| crystal | system | theory | remark | shortest N-H bond distance [Å] | longest N-H bond distance [Å] | bond length d(N-Si) [Å] | N–Hf bond length to the adsorbate [Å] | H···A contact length of the donated hydrogen bond (A = N) [Å] |
|---|---|---|---|---|---|---|---|---|
| β-Si3N4(0001) surface with 6.0 NH2 and 6.0 NH groups per nm² | surface N atom (bonded to 2 H and Si, and to Hf of the adsorbate; donating an H bond to N; 0.2 Å above the adsorbate-free surface's top heavy atom) beside the adsorbed product of the step N-Hf(NMe2)3* + N2H4 → N-Hf(NMe2)2(NHNH2)* + HNMe2 (earlier: Hf(NMe2)4 binds at N-H and loses NMe2 as HNMe2), adsorbed at an areal density of 0.67/nm² | r²SCAN+rVV10 | the product may have lower forms | 1.02 | 1.03 | 1.75 | 2.50 | 1.94 |